{"formula": "hexagonal Fe₆In₂SnSb (iron indium tin antimonide)", "sg": "P6̄m2", "case": "with the lattice vectors of Pd₆In₂SnSb", "xc": "GAM", "density of electronic states g(E) within roughly 0.2 eV on either side of the Fermi level [states/eV per atom]": 0.950, "electron spin polarization in an energy window around E_F [%]": -65.76, "maximum local spin moment [μB]": 2.989}
{"formula": "tetragonal TiNbCd₈ intermetallic", "sg": "P4/m", "xc": "hybrid DFT (HSE06)", "density of electronic states g(E) within roughly 0.2 eV on either side of the Fermi level [states/eV per atom]": 0.286, "electron spin polarization in an energy window around E_F [%]": -37.44, "maximum local spin moment [μB]": 1.904}
{"formula": "orthorhombic Mo₃B₄ (molybdenum boride)", "sg": "Immm", "xc": "DFT (LDA)", "density of electronic states g(E) within roughly 0.2 eV on either side of the Fermi level [states/eV per atom]": 0.446}
{"formula": "orthorhombic Hf₂NbC₂N", "sg": "Imm2", "xc": "hybrid DFT (HSE06)", "density of electronic states g(E) within roughly 0.2 eV on either side of the Fermi level [states/eV per atom]": 0.234}
{"formula": "orthorhombic TaIr₂Co intermetallic", "sg": "Ama2", "xc": "DFT (LDA)", "density of electronic states g(E) within roughly 0.2 eV on either side of the Fermi level [states/eV per atom]": 0.574}
{"formula": "tetragonal Ba₂Zr₂N₅ (barium zirconium nitride)", "sg": "P4/mmm", "xc": "TASK", "density of electronic states g(E) within roughly 0.2 eV on either side of the Fermi level [states/eV per atom]": 0.583}
{"formula": "monoclinic HfZrSe₂Te₂", "sg": "C2/m", "xc": "OFR2", "density of electronic states g(E) within roughly 0.2 eV on either side of the Fermi level [states/eV per atom]": 0.118}
{"formula": "tetragonal Ni₄SnSb (nickel tin antimonide)", "sg": "P4mm", "case": "+4.5% shear deformation between [001] and [110]", "xc": "PBEsol+SOC", "density of electronic states g(E) within roughly 0.2 eV on either side of the Fermi level [states/eV per atom]": 0.711}
{"formula": "Ti5Ru3", "sg": "P4/mmm", "case": "+0.8% biaxial strain in the (100) plane", "xc": "optB88-vdW", "density of electronic states g(E) within roughly 0.2 eV on either side of the Fermi level [states/eV per atom]": 0.721}
{"formula": "monoclinic ZrTiSe₃Te", "sg": "Cm", "case": "under 4.5 GPa", "xc": "r2SCAN+rVV10", "remark": "doubtful: the average over energy may be far from the value at the Fermi level itself, and can even change the other way", "density of electronic states g(E) within roughly 0.2 eV on either side of the Fermi level [states/eV per atom]": 0.190}
{"formula": "orthorhombic CoPdPt intermetallic", "sg": "Imm2", "case": "with the lattice vectors of CoPdNi", "xc": "DFT-PBEsol", "density of electronic states g(E) within roughly 0.2 eV on either side of the Fermi level [states/eV per atom]": 0.922, "average Fermi velocity [10⁵ m/s]": 3.760, "electron spin polarization in an energy window around E_F [%]": -33.25, "maximum local spin moment [μB]": 1.797}
{"formula": "hexagonal EuZnBi intermetallic", "sg": "P6₃/mmc", "xc": "DFT-PBEsol", "density of electronic states g(E) within roughly 0.2 eV on either side of the Fermi level [states/eV per atom]": 0.660, "electron spin polarization in an energy window around E_F [%]": 38.99, "maximum local spin moment [μB]": 6.627}
{"formula": "tetragonal Ca₃CuN₂O", "sg": "P4/mmm", "case": "+3% uniaxial deformation along [001]", "xc": "HSE12s", "density of electronic states g(E) within roughly 0.2 eV on either side of the Fermi level [states/eV per atom]": 0.440, "elastic strain energy [meV atom⁻¹]": 8.047, "σ (uniaxial, tension positive) [GPa]": 5.493}
{"formula": "tetragonal Ru₂Al₃ intermetallic", "sg": "I4/mmm", "xc": "BEEF-vdW", "density of electronic states g(E) within roughly 0.2 eV on either side of the Fermi level [states/eV per atom]": 0.262}
{"formula": "Pd2AuIn", "sg": "P4/mmm", "xc": "DFT (r2SCAN)", "density of electronic states g(E) within roughly 0.2 eV on either side of the Fermi level [states/eV per atom]": 0.176, "average Fermi velocity [10⁵ m/s]": 6.248, "G_H [GPa]": 56.58, "VRH Young's modulus [GPa]": 151.3, "C11 [GPa]": 211.6, "C12 [GPa]": 118.4}
{"formula": "Ti4Mo", "sg": "R-3m", "xc": "LAK", "density of electronic states g(E) within roughly 0.2 eV on either side of the Fermi level [states/eV per atom]": 0.914}